formula  symmetry  functional  reflectance (450 nm) [%]  reflectance (550 nm) [%]  reflectance (633 nm) [%]  reflectance (650 nm) [%]
SrCaSi4  I-4m2  r²SCAN  39  41  55  58
tetragonal YAu4In  P4/mmm  r²SCAN  49  70  73  74
Gd2IrPb  P4/mmm  r²SCAN  49  54  55  54
PaTc2Al  P4/mmm  r²SCAN  54  52  51  51
tetragonal BaMgAu2Sn  I-4m2  r²SCAN  51  63  62  63
Ho6Ni2Sn  Immm  r²SCAN  49  52  55  55
tetragonal Ti4MoCo5  P4/mmm  r²SCAN  55  50  51  51
tetragonal MgRh2In  P4/mmm  r²SCAN  53  55  54  54
orthorhombic Sc4SnCBi  Cmcm  r²SCAN  43  44  45  45
tetragonal La2Au4ZnGa3  P-4m2  r²SCAN  48  59  59  60
tetragonal VFe6Al  P4/mmm  r²SCAN  60  55  53  53
hexagonal BaAg4Sn6  P-6m2  r²SCAN  70  72  73  74
LaAuAl3  I4mm  r²SCAN  54  57  60  60
orthorhombic Mo3Rh4  Immm  r²SCAN  67  67  69  69
Pt2InS3  P-3m1  r²SCAN  39  37  31  31
TbNiZn  P-62m  r²SCAN  57  53  57  57
hexagonal NdHg2  P6/mmm  r²SCAN  48  53  59  59
orthorhombic YSc2Zr  Amm2  r²SCAN  57  60  58  58
Cu3SiS4  I-42m  r²SCAN  19  15  11  10
Cu2Sn  Fd-3m  r²SCAN  73  74  75  75
Mg2Pd5Ag  Pbam  r²SCAN  57  55  56  56
orthorhombic Sr2Pt2Sb  Immm  r²SCAN+rVV10  42  52  51  51
orthorhombic Ba3Ga3Si2  Cmcm  r²SCAN  44  42  43  43
monoclinic Y6InAs2Se3  C2/m  r²SCAN+rVV10  31  28  31  33